Simulation summary

Compound  Case  Theory  Remark  Shift in S 2p3/2 core ionisation energy relative to sulfur attached to 2 H in H2S gas [eV]
silanol-terminated SiO2 (α-cristobalite, (101) face) with 4.9 single ≡Si–OH sites per nm²  S atom (in C8H21HfN2S; bonded to H and Hf; accepting an H bond from O) of the adsorbed product of the step O-Hf(NEt2)3* + H2S → O-Hf(NEt2)2(SH)* + HNEt2 (earlier: Hf(NEt2)4 binds at O-H and loses NEt2 as HNEt2), coverage 0.61 per nm²  HSE06 ΔSCF on r2SCAN+rVV10 geometries  not checked against measurements; the product may have lower forms  -2.71